We ran rev-vdW-DF2 on a bilayer of PtSSe (Se-Pt-S from the bottom) on PtSSe (S-Pt-Se from the bottom) sliding from AbC AcB to AbC BaC stacking (atomic planes listed from the bottom, A/B/C for anions and a/b/c for cations) (remark: the same calculation in r2SCAN+rVV10 missed its lab check; sensitive to the choice of valence shells) and found that its Frenkel–Kontorova soliton width for a shear wall is 2.97 nm.